Relaxed structures from a DFT study of an adatom of Ge on free-standing monolayer h-BN

They can include metastable forms and reference structures, such as a clean host or a free molecule. Learned potentials proposed many of the starting structures, and made any amorphous part.

A slab (B81GeN81, charge +2), relaxed in r2SCAN+rVV10:
163
Lattice="22.4948 0 0 -11.2474 19.4811 0 0 0 16" pbc="T T F"
N -1.249 3.616 7.041
B -1.249 6.506 7.047
N -1.249 7.935 7.043
B -2.502 8.664 7.047
B 0.003 8.664 7.048
N -2.5 10.1 7.047
N 0.001 10.1 7.049
B -1.249 10.825 7.047
N -1.25 12.265 7.05
B 2.531 0.002 7.088
B 5.015 0.004 7.079
B 7.505 0.003 7.069
B 9.998 0.003 7.068
B 12.491 0.003 7.072
B 14.981 0.004 7.081
B 17.465 0.002 7.087
N 5.002 1.446 7.094
N 7.5 1.445 7.076
N 9.998 1.445 7.073
N 12.496 1.445 7.078
N 14.994 1.446 7.095
B -1.249 2.224 7.06
B 3.774 2.176 7.122
B 6.261 2.171 7.087
B 8.752 2.169 7.076
B 11.244 2.169 7.077
B 13.735 2.171 7.088
B 16.222 2.176 7.121
N 1.252 3.608 7.147
N 3.753 3.61 7.122
N 6.252 3.61 7.091
N 8.749 3.609 7.08
N 11.247 3.609 7.08
N 13.744 3.61 7.092
N 16.243 3.61 7.121
N 18.744 3.608 7.146
B 2.521 4.345 7.117
B 5.014 4.338 7.1
B 7.506 4.334 7.084
B 9.998 4.333 7.08
B 12.49 4.334 7.084
B 14.982 4.338 7.099
B 17.474 4.345 7.116
B -2.516 4.355 7.076
B 0.017 4.355 7.077
N -2.502 5.773 7.06
N 0.003 5.773 7.06
N 2.503 5.773 7.088
N 5.002 5.774 7.09
N 7.5 5.773 7.084
N 9.998 5.773 7.082
N 12.496 5.773 7.084
N 14.994 5.774 7.088
N 17.493 5.773 7.086
B 1.261 6.506 7.069
B 3.761 6.501 7.082
B 6.256 6.497 7.084
B 8.751 6.495 7.083
B 11.245 6.495 7.082
B 13.74 6.497 7.082
B 16.235 6.501 7.08
B 18.735 6.506 7.068
N -3.751 7.936 7.057
N 1.252 7.936 7.059
N 3.752 7.937 7.073
N 6.251 7.937 7.08
N 8.749 7.936 7.084
N 11.247 7.936 7.083
N 13.745 7.937 7.078
N 16.244 7.937 7.069
B 2.506 8.663 7.064
B 5.004 8.66 7.075
B 7.501 8.657 7.083
B 9.998 8.655 7.085
B 12.494 8.657 7.08
B 14.991 8.66 7.071
B 17.49 8.663 7.06
N -5 10.101 7.056
N 2.501 10.101 7.061
N 5.001 10.1 7.074
N 7.499 10.1 7.085
N 9.998 10.099 7.09
N 12.496 10.1 7.082
N 14.995 10.1 7.069
B -3.751 10.824 7.051
B 1.252 10.824 7.055
B 3.752 10.822 7.067
B 6.25 10.818 7.081
B 8.749 10.814 7.092
B 11.247 10.814 7.09
B 13.746 10.818 7.076
B 16.244 10.822 7.061
N -6.25 12.265 7.061
N -3.75 12.265 7.051
N 1.251 12.265 7.056
N 3.751 12.265 7.067
N 6.25 12.264 7.084
N 8.749 12.262 7.102
N 11.247 12.262 7.1
N 13.746 12.264 7.079
B -4.999 12.985 7.055
B -2.499 12.987 7.05
B 0 12.987 7.053
B 2.5 12.985 7.061
B 4.998 12.98 7.075
B 7.498 12.974 7.096
B 9.998 12.971 7.112
B 12.498 12.974 7.093
B 14.998 12.98 7.069
N -7.5 14.429 7.069
N -5 14.431 7.054
N -2.5 14.431 7.052
N 0.001 14.431 7.055
N 2.501 14.431 7.06
N 5 14.429 7.075
N 7.499 14.427 7.104
N 9.998 14.426 7.135
N 12.496 14.427 7.102
B -6.245 15.147 7.057
B 3.746 15.147 7.063
B 6.244 15.136 7.086
B 8.746 15.125 7.132
B 11.25 15.125 7.131
B 13.752 15.136 7.083
B -3.747 15.151 7.053
B -1.25 15.152 7.054
B 1.248 15.151 7.057
N -8.749 16.592 7.075
N -6.25 16.596 7.055
N -3.75 16.596 7.055
N -1.249 16.596 7.058
N 1.251 16.596 7.06
N 3.751 16.596 7.06
N 6.25 16.592 7.077
B -9.983 17.289 7.092
B -7.487 17.31 7.061
B -4.993 17.316 7.057
B -2.497 17.318 7.059
B -0.002 17.318 7.061
B 2.494 17.316 7.062
B 4.988 17.31 7.064
B 7.484 17.289 7.091
N -9.99 18.755 7.053
N -7.496 18.762 7.073
N -4.998 18.762 7.067
N -2.499 18.761 7.064
N 0 18.761 7.066
N 2.499 18.762 7.071
N 4.997 18.762 7.074
N 7.491 18.755 7.051
B -11.196 19.451 7.068
B 8.697 19.451 7.065
N 2.501 1.444 7.153
N 17.495 1.444 7.151
B 1.299 2.193 7.199
B 18.696 2.193 7.196
N 8.749 16.593 7.161
N 11.247 16.593 7.161
B 9.998 17.259 7.208
N -0.014 1.435 7.253
N 20.01 1.435 7.251
N 9.998 18.776 7.258
Ge 21.242 0.727 8.959

A slab (B81GeN81, charge +2), relaxed in r2SCAN+rVV10:
163
Lattice="22.4948 0 0 -11.2474 19.4811 0 0 0 16" pbc="T T F"
B 0 0 6.955
B 5.023 0.009 7.24
B 7.51 0.005 7.204
B 10.001 0.003 7.187
B 12.494 0.003 7.195
B 14.986 0.005 7.223
N 5.006 1.447 7.243
N 7.502 1.446 7.204
N 9.999 1.445 7.187
N 12.496 1.445 7.194
N 14.993 1.446 7.223
B 6.268 2.174 7.218
B 8.757 2.17 7.191
B 11.248 2.169 7.186
B 13.739 2.17 7.205
B 16.227 2.174 7.24
N 3.756 3.612 7.243
N 6.254 3.611 7.21
N 8.751 3.61 7.187
N 11.248 3.609 7.183
N 13.744 3.61 7.2
N 16.241 3.611 7.23
B 2.519 4.345 7.241
B 5.017 4.341 7.218
B 7.509 4.336 7.193
B 10.001 4.333 7.181
B 12.494 4.333 7.187
B 14.986 4.336 7.209
B 17.478 4.341 7.236
N -2.502 5.771 7.231
N 0 5.767 7.23
N 2.502 5.771 7.221
N 5.003 5.775 7.203
N 7.501 5.774 7.186
N 9.999 5.773 7.179
N 12.496 5.773 7.184
N 14.994 5.774 7.2
N 17.492 5.775 7.219
B -1.254 6.501 7.22
B 1.255 6.501 7.216
B 3.759 6.501 7.204
B 6.257 6.499 7.19
B 8.753 6.495 7.18
B 11.248 6.494 7.18
B 13.742 6.495 7.189
B 16.238 6.499 7.203
B 18.736 6.501 7.216
N -3.751 7.936 7.2
N -1.25 7.933 7.202
N 1.251 7.933 7.199
N 3.751 7.936 7.192
N 6.251 7.937 7.185
N 8.749 7.936 7.182
N 11.248 7.936 7.183
N 13.746 7.936 7.188
N 16.244 7.937 7.194
B -2.502 8.661 7.194
B 0 8.661 7.193
B 2.503 8.661 7.189
B 5.003 8.66 7.186
B 7.502 8.657 7.184
B 9.999 8.654 7.185
B 12.496 8.654 7.188
B 14.994 8.657 7.19
B 17.492 8.66 7.193
N -5 10.101 7.188
N -2.5 10.1 7.184
N 0 10.099 7.182
N 2.501 10.1 7.182
N 5 10.101 7.186
N 7.499 10.1 7.191
N 9.998 10.098 7.197
N 12.497 10.098 7.197
N 14.996 10.1 7.193
B -3.75 10.822 7.183
B -1.25 10.824 7.179
B 1.251 10.824 7.178
B 3.751 10.822 7.183
B 6.25 10.819 7.192
B 8.748 10.813 7.201
B 11.248 10.811 7.206
B 13.747 10.813 7.201
B 16.246 10.819 7.192
N -6.25 12.265 7.198
N -3.751 12.266 7.183
N -1.25 12.266 7.175
N 1.251 12.266 7.176
N 3.751 12.266 7.187
N 6.25 12.265 7.204
N 8.748 12.262 7.219
N 11.248 12.26 7.226
N 13.747 12.262 7.216
B -4.998 12.984 7.193
B -2.499 12.987 7.178
B 0 12.988 7.174
B 2.5 12.987 7.183
B 4.998 12.984 7.2
B 7.497 12.976 7.22
B 9.996 12.966 7.236
B 12.499 12.966 7.233
B 14.998 12.976 7.213
N -7.5 14.429 7.228
N -5.002 14.432 7.2
N -2.501 14.432 7.181
N 0 14.432 7.177
N 2.502 14.432 7.188
N 5.003 14.432 7.212
N 7.501 14.429 7.239
B -6.244 15.144 7.218
B 6.245 15.144 7.232
B 13.751 15.128 7.249
B -3.747 15.151 7.192
B -1.249 15.153 7.179
B 1.249 15.153 7.183
B 3.747 15.151 7.204
N -6.253 16.598 7.228
N -3.752 16.598 7.198
N -1.25 16.597 7.183
N 1.251 16.597 7.188
N 3.752 16.598 7.213
N 6.254 16.598 7.246
B -7.484 17.309 7.248
B -4.99 17.317 7.215
B -2.495 17.318 7.19
B 0 17.318 7.185
B 2.496 17.318 7.202
B 4.99 17.317 7.233
N -4.998 18.763 7.22
N -2.499 18.762 7.193
N 0 18.761 7.187
N 2.499 18.762 7.206
N 4.998 18.763 7.241
B 2.55 0.022 7.269
B 17.473 0.009 7.262
B 19.945 0.022 7.283
N 0 1.419 7.291
N 2.509 1.449 7.287
N 17.489 1.447 7.265
N 19.986 1.449 7.301
B 1.294 2.198 7.27
B 3.784 2.185 7.259
B 18.711 2.185 7.278
B 21.201 2.198 7.277
N -1.252 3.604 7.267
N 1.252 3.605 7.261
N 18.739 3.612 7.261
B 0 4.345 7.251
B 19.976 4.345 7.253
N 9.998 14.423 7.261
N 12.498 14.423 7.257
B 8.744 15.128 7.259
B 11.248 15.112 7.274
N -8.752 16.595 7.264
N 8.752 16.595 7.276
N 11.248 16.584 7.297
B 7.485 17.309 7.266
B 9.991 17.262 7.281
B 12.504 17.262 7.274
N -10.019 18.772 7.288
N -7.5 18.764 7.259
N 7.5 18.764 7.278
N 10.02 18.772 7.297
Ge 0.003 0 9.045

A slab (B81GeN81, net moment 2 μB), relaxed in r2SCAN+rVV10:
163
Lattice="22.4948 0 0 -11.2474 19.4811 0 0 0 16" pbc="T T F"
B 5 0 6.71
B 7.499 0 6.685
B 9.998 0 6.676
B 12.497 0 6.686
B 14.996 0 6.712
N 5 1.443 6.709
N 7.499 1.443 6.684
N 9.998 1.443 6.676
N 12.497 1.443 6.685
N 14.996 1.443 6.71
B 3.751 2.165 6.724
B 6.249 2.165 6.693
B 8.748 2.165 6.678
B 11.248 2.165 6.679
B 13.747 2.165 6.695
B 16.245 2.165 6.725
N -1.249 3.607 6.749
N 1.251 3.608 6.732
N 3.75 3.608 6.711
N 6.249 3.608 6.689
N 8.748 3.608 6.677
N 11.248 3.608 6.677
N 13.747 3.608 6.69
N 16.246 3.608 6.712
N 18.745 3.608 6.733
B -2.5 4.33 6.733
B 0.001 4.33 6.732
B 2.501 4.33 6.714
B 5 4.329 6.695
B 7.499 4.329 6.681
B 9.998 4.329 6.676
B 12.497 4.329 6.682
B 14.996 4.329 6.697
B 17.495 4.33 6.715
N -2.499 5.772 6.711
N 0 5.772 6.711
N 2.5 5.772 6.7
N 4.999 5.772 6.687
N 7.499 5.772 6.678
N 9.998 5.772 6.675
N 12.497 5.772 6.678
N 14.997 5.772 6.688
N 17.496 5.772 6.701
B -3.749 6.494 6.699
B -1.249 6.494 6.704
B 1.25 6.494 6.699
B 3.75 6.494 6.69
B 6.249 6.494 6.681
B 8.748 6.494 6.676
B 11.248 6.494 6.676
B 13.747 6.494 6.682
B 16.246 6.494 6.69
N -3.749 7.937 6.686
N -1.249 7.936 6.689
N 1.25 7.937 6.686
N 3.749 7.937 6.683
N 6.249 7.937 6.679
N 8.748 7.937 6.678
N 11.248 7.937 6.678
N 13.747 7.937 6.679
N 16.246 7.937 6.682
B -4.999 8.658 6.681
B -2.499 8.658 6.683
B 0 8.658 6.683
B 2.5 8.658 6.682
B 4.999 8.658 6.681
B 7.499 8.658 6.681
B 9.998 8.658 6.681
B 12.497 8.658 6.68
B 14.997 8.658 6.68
N -4.999 10.101 6.676
N -2.499 10.101 6.674
N 0 10.101 6.674
N 2.5 10.101 6.677
N 4.999 10.101 6.681
N 7.499 10.101 6.686
N 9.998 10.101 6.689
N 12.497 10.101 6.686
N 14.997 10.101 6.68
B -6.248 10.823 6.679
B -3.749 10.823 6.674
B -1.249 10.823 6.672
B 1.25 10.823 6.674
B 3.749 10.823 6.68
B 6.249 10.822 6.688
B 8.748 10.822 6.694
B 11.248 10.822 6.694
B 13.747 10.822 6.687
N -6.248 12.266 6.682
N -3.749 12.266 6.672
N -1.249 12.266 6.669
N 1.25 12.266 6.673
N 3.75 12.266 6.683
N 6.249 12.265 6.697
N 8.748 12.265 6.709
N 11.248 12.265 6.708
N 13.747 12.265 6.695
B -7.498 12.987 6.694
B -4.999 12.987 6.678
B -2.499 12.987 6.67
B 0 12.987 6.67
B 2.5 12.987 6.68
B 4.999 12.987 6.695
B 7.498 12.986 6.711
B 9.998 12.986 6.722
B 12.498 12.986 6.71
N -7.498 14.43 6.704
N -4.999 14.431 6.682
N -2.499 14.43 6.67
N 0 14.43 6.671
N 2.5 14.431 6.684
N 4.999 14.43 6.705
N 7.498 14.429 6.728
N 9.998 14.429 6.748
N 12.498 14.429 6.727
B -8.748 15.151 6.726
B -6.248 15.152 6.697
B -3.749 15.152 6.677
B -1.249 15.152 6.671
B 1.25 15.152 6.678
B 3.749 15.152 6.699
B 6.249 15.151 6.727
N -8.748 16.595 6.743
N -6.249 16.595 6.703
N -3.749 16.595 6.68
N -1.249 16.595 6.672
N 1.25 16.595 6.681
N 3.75 16.595 6.705
N 6.249 16.595 6.744
B -7.497 17.317 6.726
B -4.998 17.317 6.692
B -2.499 17.317 6.676
B 0 17.317 6.676
B 2.5 17.317 6.694
B 4.998 17.317 6.727
N -7.497 18.76 6.728
N -4.998 18.76 6.694
N -2.499 18.76 6.677
N 0 18.76 6.678
N 2.499 18.76 6.696
N 4.998 18.76 6.729
B 2.503 0.001 6.756
B 17.493 0.001 6.757
N 0.002 1.446 6.795
N 2.501 1.443 6.75
N 17.495 1.443 6.752
N 19.994 1.446 6.796
B -1.249 2.167 6.788
B 1.253 2.167 6.759
B 18.743 2.167 6.76
B 8.747 15.148 6.755
B 11.249 15.148 6.755
N 8.747 16.592 6.792
N 11.249 16.592 6.792
B -9.995 17.315 6.783
B 7.496 17.315 6.783
N -9.994 18.759 6.793
N 7.496 18.759 6.793
B 0.02 0.011 6.878
B 19.976 0.011 6.879
B 9.998 17.294 6.877
N 9.998 18.759 6.989
Ge 9.998 18.757 9.331

A slab (B81GeN81, charge +1, net moment 1 μB), relaxed in r2SCAN+rVV10:
163
Lattice="22.4948 0 0 -11.2474 19.4811 0 0 0 16" pbc="T T F"
N 0 1.452 6.844
B 0 4.336 6.834
N -2.5 5.771 6.848
N 0 5.77 6.821
N 2.501 5.771 6.848
B -1.251 6.497 6.828
B 1.251 6.497 6.828
N -3.75 7.936 6.84
N -1.25 7.936 6.825
N 1.25 7.936 6.826
N 3.75 7.936 6.841
N 6.249 7.935 6.849
N 8.748 7.935 6.848
N 11.248 7.934 6.846
N 13.747 7.935 6.848
N 16.246 7.935 6.848
B -5 8.658 6.843
B -2.5 8.659 6.835
B 0 8.66 6.83
B 2.501 8.659 6.837
B 5 8.658 6.845
B 7.499 8.655 6.844
B 9.998 8.654 6.838
B 12.497 8.654 6.838
B 14.996 8.655 6.843
N -4.999 10.101 6.847
N -2.5 10.101 6.848
N 0 10.101 6.847
N 7.498 10.099 6.841
N 9.998 10.098 6.828
N 12.497 10.098 6.827
N 14.997 10.099 6.838
B 8.748 10.816 6.838
B 11.248 10.815 6.826
B 13.747 10.816 6.835
N 11.247 12.262 6.832
N 13.747 12.263 6.848
B 12.498 12.975 6.848
B -1.258 2.18 6.898
B 1.259 2.18 6.897
N -1.251 3.608 6.857
N 1.252 3.608 6.856
N 3.75 3.607 6.922
N 6.249 3.608 6.942
N 8.748 3.607 6.938
N 11.248 3.607 6.935
N 13.747 3.607 6.94
N 16.246 3.608 6.946
N 18.745 3.607 6.924
B -2.505 4.336 6.876
B 2.506 4.336 6.875
B 5.004 4.333 6.912
B 7.502 4.331 6.921
B 9.999 4.329 6.919
B 12.496 4.329 6.92
B 14.993 4.331 6.923
B 17.491 4.333 6.915
N 5 5.771 6.875
N 7.499 5.771 6.885
N 9.998 5.771 6.886
N 12.497 5.771 6.886
N 14.996 5.771 6.886
N 17.495 5.771 6.876
B -3.752 6.496 6.853
B 3.753 6.496 6.853
B 6.251 6.494 6.868
B 8.75 6.492 6.871
B 11.248 6.492 6.871
B 13.746 6.492 6.872
B 16.244 6.494 6.869
N 2.5 10.101 6.85
N 5 10.101 6.851
B -6.249 10.82 6.85
B -3.749 10.823 6.858
B -1.25 10.824 6.859
B 1.25 10.824 6.861
B 3.75 10.823 6.862
B 6.249 10.82 6.855
N -6.249 12.266 6.872
N -3.75 12.267 6.884
N -1.25 12.267 6.887
N 1.25 12.267 6.889
N 3.751 12.267 6.89
N 6.25 12.265 6.879
N 8.748 12.263 6.852
B -4.999 12.986 6.897
B -2.499 12.988 6.902
B 0 12.988 6.904
B 2.5 12.988 6.907
B 4.999 12.986 6.904
B 7.498 12.981 6.883
B 9.997 12.975 6.85
B 14.998 12.981 6.877
N -7.5 14.43 6.92
N -5.002 14.432 6.939
N -2.501 14.432 6.937
N 0 14.432 6.936
N 2.501 14.432 6.943
N 5.002 14.432 6.948
N 7.5 14.43 6.928
N 9.997 14.426 6.878
N 12.498 14.426 6.875
B 8.746 15.138 6.936
B 11.247 15.128 6.882
B 13.749 15.138 6.93
N 11.247 16.585 6.928
B 0 0.046 6.991
B 7.503 0.003 7.015
B 9.999 0.002 6.991
B 12.496 0.002 6.994
B 14.993 0.003 7.021
N 2.496 1.443 7.019
N 4.998 1.444 7.027
N 7.498 1.444 6.996
N 9.998 1.444 6.977
N 12.497 1.444 6.979
N 14.997 1.444 7.002
N 17.497 1.444 7.032
N 19.999 1.443 7.021
B 3.759 2.173 6.989
B 6.255 2.169 6.989
B 8.751 2.167 6.97
B 11.248 2.166 6.963
B 13.744 2.167 6.973
B 16.24 2.169 6.993
B 18.736 2.173 6.993
B -6.247 15.149 6.961
B 6.248 15.148 6.97
B -3.748 15.152 6.958
B -1.249 15.153 6.951
B 1.25 15.153 6.954
B 3.749 15.152 6.966
N -8.752 16.593 7.014
N -6.253 16.597 7.023
N -3.752 16.596 6.995
N -1.25 16.596 6.977
N 1.251 16.596 6.98
N 3.752 16.596 7.003
N 6.254 16.597 7.032
N 8.752 16.593 7.019
B -4.995 17.317 7.024
B -2.498 17.318 6.993
B 0 17.317 6.984
B 2.498 17.318 6.999
B 4.996 17.317 7.032
B 9.995 17.28 7.04
B 12.5 17.28 7.038
N -5.001 18.761 7.042
N -2.5 18.761 7.004
N 0 18.76 6.992
N 2.501 18.761 7.009
N 5.001 18.761 7.049
B 2.525 0.018 7.125
B 5.009 0.006 7.061
B 17.487 0.006 7.067
B 19.97 0.018 7.127
B -7.492 17.313 7.059
B 7.492 17.313 7.066
N -7.503 18.762 7.112
N 7.503 18.762 7.117
N -10.017 18.758 7.213
N 10.017 18.758 7.213
Ge 11.253 18.687 9.179

A slab (B81GeN81, charge +1, net moment 1 μB), relaxed in r2SCAN+rVV10:
163
Lattice="22.4948 0 0 -11.2474 19.4811 0 0 0 16" pbc="T T F"
N -0.007 1.452 6.831
B -0.007 4.336 6.839
N -0.007 5.771 6.837
B 1.251 2.18 6.89
B 21.229 2.18 6.892
N -1.259 3.608 6.858
N 1.244 3.608 6.857
N 3.742 3.607 6.933
N 18.738 3.607 6.935
B 2.498 4.336 6.885
B 4.997 4.333 6.934
B 17.484 4.333 6.936
B 19.982 4.336 6.887
N -2.508 5.772 6.868
N 2.493 5.772 6.867
N 4.992 5.772 6.904
N 7.491 5.771 6.922
N 9.991 5.771 6.926
N 12.49 5.771 6.926
N 14.989 5.771 6.922
N 17.488 5.772 6.904
B -1.258 6.497 6.85
B 1.244 6.497 6.85
B 3.745 6.496 6.881
B 6.244 6.494 6.904
B 8.742 6.493 6.912
B 11.24 6.492 6.913
B 13.738 6.493 6.912
B 16.236 6.494 6.904
B 18.735 6.496 6.882
N -3.757 7.937 6.876
N -1.257 7.936 6.858
N 1.243 7.936 6.858
N 3.743 7.937 6.877
N 6.242 7.936 6.889
N 8.741 7.935 6.891
N 11.24 7.935 6.888
N 13.739 7.935 6.89
N 16.239 7.936 6.889
B -2.508 8.66 6.873
B -0.007 8.66 6.865
B 2.493 8.66 6.873
B 4.993 8.658 6.884
B 7.492 8.656 6.886
B 9.991 8.654 6.881
B 12.49 8.654 6.881
B 14.989 8.656 6.885
B 17.487 8.658 6.884
N -5.007 10.101 6.89
N -2.507 10.102 6.889
N -0.007 10.102 6.886
N 2.493 10.102 6.89
N 4.992 10.101 6.891
N 7.491 10.1 6.882
N 9.99 10.099 6.868
N 12.49 10.099 6.868
N 14.989 10.1 6.881
B -3.757 10.823 6.901
B -1.257 10.824 6.9
B 1.243 10.824 6.9
B 3.742 10.823 6.901
B 6.242 10.82 6.893
B 8.74 10.816 6.875
B 11.24 10.815 6.863
B 13.74 10.816 6.874
B 16.239 10.82 6.892
N -6.257 12.266 6.911
N -3.758 12.267 6.926
N -1.258 12.267 6.929
N 1.243 12.267 6.929
N 3.743 12.267 6.927
N 6.243 12.266 6.911
N 8.741 12.263 6.881
N 11.24 12.262 6.859
N 13.74 12.263 6.88
B -5.006 12.986 6.936
B -2.507 12.988 6.944
B -0.007 12.988 6.945
B 2.492 12.988 6.945
B 4.992 12.986 6.937
B 7.49 12.981 6.909
B 9.989 12.975 6.872
B 12.491 12.975 6.872
B 14.99 12.981 6.908
N -7.508 14.43 6.943
N 7.493 14.43 6.945
N 9.99 14.426 6.888
N 12.49 14.426 6.887
B 8.739 15.138 6.944
B 11.24 15.128 6.886
B 13.741 15.138 6.942
N 11.24 16.585 6.921
B -0.007 0.046 6.979
B 7.495 0.003 7.039
B 9.992 0.002 7.024
B 12.489 0.002 7.025
B 14.986 0.003 7.042
N 2.488 1.443 7.013
N 4.99 1.445 7.038
N 7.491 1.444 7.023
N 9.99 1.444 7.011
N 12.49 1.444 7.012
N 14.99 1.444 7.025
N 17.49 1.445 7.042
N 19.992 1.443 7.016
B 3.752 2.173 6.994
B 6.247 2.169 7.01
B 8.743 2.167 7.002
B 11.24 2.166 6.998
B 13.737 2.167 7.003
B 16.233 2.169 7.012
B 18.729 2.173 6.998
N 6.242 3.608 6.968
N 8.741 3.608 6.973
N 11.24 3.608 6.972
N 13.739 3.608 6.973
N 16.239 3.608 6.97
B 7.494 4.331 6.954
B 9.992 4.33 6.956
B 12.489 4.33 6.957
B 14.986 4.331 6.955
N -5.009 14.432 6.973
N -2.508 14.432 6.978
N -0.007 14.432 6.977
N 2.494 14.432 6.978
N 4.995 14.432 6.975
B -6.255 15.149 6.986
B 6.241 15.149 6.988
B -3.756 15.152 6.994
B -1.257 15.153 6.991
B 1.242 15.153 6.991
B 3.742 15.152 6.995
N -8.759 16.594 7.015
N -6.261 16.597 7.04
N -3.759 16.597 7.026
N -1.258 16.596 7.015
N 1.244 16.596 7.015
N 3.745 16.597 7.028
N 6.247 16.597 7.043
N 8.745 16.594 7.018
B -5.003 17.318 7.046
B -2.506 17.318 7.026
B -0.007 17.318 7.02
B 2.491 17.318 7.028
B 4.989 17.318 7.049
B 9.988 17.28 7.033
B 12.492 17.28 7.032
N -2.508 18.761 7.034
N -0.007 18.761 7.026
N 2.493 18.761 7.035
B 2.517 0.018 7.118
B 5.001 0.006 7.07
B 17.48 0.006 7.074
B 19.964 0.019 7.121
B -7.5 17.314 7.064
B 7.486 17.314 7.068
N -7.511 18.762 7.112
N -5.009 18.762 7.059
N 4.994 18.762 7.062
N 7.497 18.762 7.116
N -10.025 18.759 7.202
N 10.01 18.759 7.204
Ge 11.243 18.694 9.169

A slab (B81GeN81, charge +2), relaxed in HSE06:
163
Lattice="22.4557 0 0 -11.2278 19.4472 0 0 0 16" pbc="T T F"
N -1.248 3.609 7.041
N -1.248 7.921 7.048
N -2.496 10.082 7.05
B -1.248 10.806 7.047
N -3.744 12.244 7.05
N -1.248 12.244 7.045
B -2.495 12.965 7.045
B 0 12.965 7.045
N -4.992 14.406 7.046
N -2.496 14.406 7.044
N 0.001 14.406 7.044
N 2.497 14.406 7.048
B -6.235 15.121 7.048
B -3.741 15.125 7.044
B -1.248 15.126 7.044
B 1.246 15.125 7.045
N -6.24 16.568 7.043
N -3.744 16.568 7.047
N -1.248 16.568 7.049
N 1.249 16.568 7.048
N 3.745 16.568 7.045
B -7.475 17.281 7.047
B -4.985 17.286 7.049
B 2.489 17.286 7.05
B 4.98 17.281 7.049
N -9.974 18.723 7.038
N 7.479 18.723 7.039
B 2.525 0.002 7.077
B 5.005 0.004 7.075
B 7.492 0.003 7.072
B 9.98 0.003 7.072
B 12.469 0.003 7.072
B 14.955 0.004 7.075
B 17.435 0.002 7.078
N 4.992 1.443 7.099
N 7.487 1.443 7.089
N 9.98 1.442 7.088
N 12.474 1.443 7.088
N 14.968 1.443 7.098
N 17.465 1.442 7.15
B -1.248 2.219 7.061
B 3.766 2.172 7.126
B 6.249 2.167 7.1
B 8.736 2.165 7.095
B 11.224 2.165 7.095
B 13.711 2.167 7.099
B 16.194 2.172 7.125
N 3.746 3.604 7.134
N 6.24 3.604 7.115
N 8.734 3.603 7.11
N 11.227 3.603 7.109
N 13.72 3.603 7.113
N 16.215 3.603 7.132
B -2.512 4.347 7.08
B 0.017 4.347 7.08
B 2.516 4.337 7.128
B 5.004 4.33 7.121
B 7.492 4.326 7.115
B 9.98 4.325 7.114
B 12.469 4.326 7.114
B 14.956 4.33 7.118
B 17.444 4.337 7.126
N -2.498 5.762 7.065
N 0.003 5.762 7.066
N 2.498 5.763 7.102
N 4.993 5.764 7.116
N 7.487 5.763 7.121
N 9.98 5.763 7.123
N 12.474 5.763 7.119
N 14.967 5.764 7.113
N 17.462 5.763 7.099
B -1.248 6.494 7.052
B 1.258 6.494 7.079
B 3.754 6.49 7.102
B 6.245 6.486 7.116
B 8.735 6.484 7.123
B 11.225 6.484 7.122
B 13.716 6.486 7.113
B 16.207 6.49 7.099
B 18.702 6.494 7.077
N -3.745 7.922 7.066
N 1.25 7.922 7.067
N 3.745 7.923 7.091
N 6.239 7.923 7.111
N 8.733 7.923 7.123
N 11.227 7.923 7.122
N 13.721 7.923 7.109
N 16.215 7.923 7.088
B -2.498 8.648 7.052
B 0.003 8.648 7.053
B 2.501 8.648 7.075
B 4.995 8.645 7.097
B 7.488 8.642 7.115
B 9.98 8.641 7.122
B 12.472 8.642 7.113
B 14.965 8.645 7.095
B 17.46 8.648 7.073
N -4.992 10.083 7.065
N 0.001 10.082 7.05
N 2.497 10.083 7.067
N 4.992 10.083 7.089
N 7.486 10.082 7.11
N 9.98 10.082 7.119
N 12.474 10.082 7.108
N 14.969 10.083 7.087
B -3.744 10.805 7.054
B 1.249 10.805 7.055
B 3.745 10.803 7.073
B 6.239 10.799 7.096
B 8.733 10.796 7.114
B 11.227 10.796 7.113
B 13.721 10.799 7.094
B 16.216 10.803 7.071
N -6.239 12.244 7.064
N 1.249 12.244 7.051
N 3.744 12.244 7.065
N 6.239 12.243 7.088
N 8.733 12.241 7.112
N 11.227 12.241 7.111
N 13.722 12.243 7.086
B 9.98 12.949 7.117
B -4.99 12.963 7.052
B 2.495 12.963 7.054
B 4.989 12.958 7.072
B 7.484 12.952 7.099
B 12.476 12.952 7.097
B 14.971 12.958 7.07
N -7.487 14.404 7.062
N 4.992 14.404 7.064
N 7.486 14.402 7.098
N 9.98 14.402 7.131
N 12.474 14.402 7.096
B 3.74 15.121 7.05
B 6.233 15.111 7.075
B 8.73 15.1 7.124
B 11.23 15.1 7.123
B 13.727 15.111 7.073
N -8.734 16.564 7.06
N 6.239 16.564 7.062
N 8.733 16.565 7.149
N 11.227 16.565 7.148
B -9.967 17.26 7.076
B -2.493 17.288 7.053
B -0.002 17.288 7.053
B 7.472 17.26 7.077
N -7.484 18.73 7.062
N -4.99 18.729 7.064
N -2.495 18.729 7.065
N 0 18.729 7.065
N 2.495 18.729 7.064
N 4.989 18.73 7.062
B -11.178 19.418 7.059
B 8.683 19.418 7.06
N 2.496 1.442 7.15
B 1.296 2.189 7.2
B 18.665 2.189 7.199
N 1.249 3.602 7.152
N 18.711 3.602 7.151
B 9.98 17.231 7.198
N -0.016 1.432 7.259
N 19.976 1.432 7.259
N 9.98 18.745 7.258
Ge 21.209 0.72 8.962
